DFT results

At the r2SCAN meta-GGA level, an In atom (bonded to 4 O and 1 H; to 5 O without the defect; 2.06 Å from the defect) at an O vacancy holding one H (charge +1; as H on metal; the missing O was bonded to 1 In, 1 Ga and 2 Zn; nearest metals Zn at 1.8 Å, In at 2.2 Å, Zn at 2.3 Å, Zn at 3.0 Å and Ga at 3.1 Å) in amorphous InGaZnO4 quenched at 3 K/ps (remark: such values missed their lab check, which had only other elements; a learned potential made the glass) shows a ¹¹⁵In nuclear quadrupole coupling constant (C_Q) of -204 MHz and an electric field gradient asymmetry parameter of 0.41.

At the LAK on r²SCAN geometries level, an In atom (bonded to 5 O; 3.02 Å from the defect) at interstitial H (charge +1; as a hydroxyl; nearest metals Ga at 2.5 Å, Zn at 2.6 Å, In at 2.7 Å, Zn at 2.8 Å and In at 3.0 Å) in amorphous In-Ga-Zn oxide (In:Ga:Zn = 2:1:1) (remark: such values missed their lab check, which had only other elements; a learned potential made the glass; includes a lasting rearrangement of the glass) shows a ¹¹⁵In nuclear quadrupole coupling constant (C_Q) of 199 MHz.

At the HSE06 on r²SCAN geometries level, an In atom (bonded to 5 O at 2.05 to 2.15 Å) in amorphous In-Ga-Zn oxide (In:Ga:Zn = 10:1:1) (defect-free, quenched sample 4) (remark: such values missed their lab check, which had only other elements; a learned potential made the glass) shows a ¹¹⁵In nuclear quadrupole coupling constant (C_Q) of 207 MHz.

According to r2SCAN meta-GGA, an In atom (with a share of the trapped electrons; neighbours O at 2.18, 2.19, 2.23 and 2.56 Å; nearest metal In at 2.95 Å; 1.73 Å from the defect) at an O vacancy holding one H (charge -1; as H on metal; the missing O was bonded to 2 In and 1 Ga; nearest metals In at 1.7 Å, In at 1.8 Å, In at 2.1 Å, In at 3.0 Å and In at 3.6 Å) in a-InGaZnO (In:Ga:Zn = 4:1:1) (remark: such values missed their lab check, which had only other elements; a learned potential made the glass; it may ionize in a larger cell; metals trap two of the electrons, and in HSE06 such forms are almost never as stable as charge +1) has a ¹¹⁵In nuclear quadrupole coupling constant (C_Q) of 186 MHz and an electric field gradient asymmetry parameter of 0.60.